First-principles data

Within DFT-r2SCAN, chalcopyrite GaAs₀.₅P₀.₅ is found to have a mean Bader charge (Ga) of 0.84 e, a mean Bader charge (As) of -0.77 e and a mean Bader charge (P) of -0.90 e.

Within DFT-r2SCAN, CeAg2UO2Se2 (P4mm) is found to have a field gradient Vzz (Ag) of -1.84 ×10²¹ V/m², a field gradient's asymmetry (Ag) of 0.46, a field gradient Vzz (O) of -0.48 ×10²¹ V/m², a field gradient's asymmetry (O) of 0.29, a quadrupole coupling size (O) of 0.296 MHz and a highest NQR line (O) of 0.087 MHz.

Within DFT-r2SCAN, Bi₂Ti₈Zn (No. 12) is found to have an elastic constant (C46) of -2.0 GPa.

Within DFT-r2SCAN, thallium(I) metaborate (No. 76) is found to have a gap slope with pressure of -35.5 meV/GPa, a theoretical gap slope with log volume of 0.67 eV, a theoretical least direct gap slope with log volume of 0.67 eV and a hydrostatic bulk modulus of 18.8 GPa.